Computed values

* monoclinic Ag$_{24}$P$_{7}$NSe$_{32}$ (Cm): r2SCANh calculated energy gap 0.96 eV
* cubic Tc$_{2}$ZrPa (Fm-3m): DFT-r2SCAN calculated energy gap 0.00 eV
* scrutinyite (plumbic oxide): r2SCAN+rVV10 calculated energy gap 0.00 eV; vs experiment: PbO2 (β, P42/mnm): optical gap 1.7 eV
* rhombohedral Zr$_{7}$Ba$_{2}$O$_{16}$ (R-3): DFT-HSE06 calculated energy gap 5.46 eV
* monoclinic Al$_{2}$Te$_{3}$ (dialuminum tritelluride) (Cc): DFT-HSE06 calculated energy gap 2.17 eV; vs experiment: Al2Te3 (phase not stated): band gap 2.5 eV
* Mg3HgZn12Te16 (I-4m2): DD-RSH-CAM with spin-orbit coupling calculated energy gap 2.40 eV
* La2Sc2O (P4/mmm): DFT-r2SCAN calculated energy gap 0.00 eV
* orthorhombic InBiTe (Pnma): DFT-HSE06 (remark: without spin-orbit coupling) calculated energy gap 0.53 eV
* tetragonal Ti$_{2}$Ba$_{3}$O$_{7}$ (I4/mmm): DFT-HSE06 calculated energy gap 3.42 eV
* orthorhombic AlNaCs$_{2}$P$_{2}$ (Ibam): DFT-HSE06 calculated energy gap 2.26 eV
* MgV64Si31C32 (P-6m2): DFT-PBEsol calculated energy gap 0.00 eV
* monoclinic Sc$_{5}$SeS$_{5}$ (C2/m): DFT-r2SCAN calculated energy gap 0.00 eV